First-principles data

1. TaMoW2 (Fm-3m): DFT-PBEsol (remark: without LO-TO splitting) maximum zone-center phonon frequency (no LO-TO splitting) 224 cm-1
2. MgZn5 (No. 187): PBEsol+D3 average volume per atom 14.5 Å^3/atom
3. KRbMg2Bi2 (No. 99): evGW0@r2SCAN calculated minimum direct energy gap 1.260 eV
4. RbCdYF6 (No. 149), same cell size and shape as RbCdBiF6: DFT-HSE06 calculated bandgap energy 7.14 eV
5. Cd5ZnSeS3Te2 (No. 8): PET-OMAD-S (machine-learned potential) average volume per atom 27.2 Å^3/atom
6. LaPt2Si (No. 166): DFT-PBEsol (remark: without LO-TO splitting) maximum zone-center phonon frequency (no LO-TO splitting) 322 cm-1
7. TaIrAl (I4mm): DFT-HSE06 heat of formation -0.76 eV atom⁻¹
8. Zr3Sc3Ru2Pd4 (No. 139), +1.6% (110) biaxial strain, out-of-plane dimension fixed: DFT-r2SCAN DOS within ~0.4 eV of EF 0.649 states/eV per atom, energy relative to the unstrained structure 9.354 meV per atom, mean in-plane stress (negative in compression) 4.978 GPa
9. Zr4GaSiC2 (No. 187): AM05 heat of formation -0.81 eV atom⁻¹
10. GeSiC2 (P-6m2), at 1.5 GPa: PBEsol+D3 average volume per atom 13.9 Å^3/atom
11. Nb2PtAu (P4/mmm): r2SCAN-L heat of formation -0.32 eV atom⁻¹
12. Ta2N (No. 194): DFT (LDA) DOS within ~0.2 eV of EF 0.506 states/eV per atom
13. AlSc2Ga2N5 (No. 166): DD-r2SCANH calculated minimum direct energy gap 2.837 eV
14. CsRbAuAs (No. 40): DSH calculated bandgap energy 2.12 eV
15. YTeCl (No. 129): vdW-DF-cx average volume per atom 24.6 Å^3/atom
16. gamma-CsPbI3 (Pnma), +0.5% biaxial strain in the (001) plane: MACE-MPA-0 (machine-learned potential) (remark: without LO-TO splitting) maximum zone-center phonon frequency (no LO-TO splitting) 123 cm-1
17. Y3ScO (No. 221): DFT-r2SCAN calculated bandgap energy 0.00 eV
18. Rb2AuI (No. 160): DFT-PBEsol (remark: without LO-TO splitting) maximum zone-center phonon frequency (no LO-TO splitting) 89 cm-1
19. zinc-blende BP (F-43m): PBEsol on HSE06 bands + spin-orbit coupling isotropic average of the electron mobility at T = 300 K 1508 cm²/(V s), 300 K hole mobility μp, avg. over crystal directions 1109 cm²/(V s); vs measured: electron mobility 120 cm²/(V s) (300 K, drift mobility, purest material), hole mobility 500 cm²/(V s) (300 K, drift mobility, purest material)
20. SrO4 (No. 15): r2SCAN+D3(BJ)-ATM DOS within ~0.4 eV of EF 0.928 states/eV per atom
21. Pd7PtIn4 (P-1): HSEsol average volume per atom 16.0 Å^3/atom
22. Pt2AsTe (No. 187): MACE-MPA-0 (machine-learned potential) minimum optical phonon frequency ω_min at the Γ point (imaginary modes negative) 38.99 cm-1
23. NbSnSe2 (No. 187): DFT-r2SCAN average volume per atom 23.7 Å^3/atom
24. Rb2HOBr (No. 11), uniaxial strain ∥ [001]: -0.5%: rMS-RPBEl average volume per atom 30.6 Å^3/atom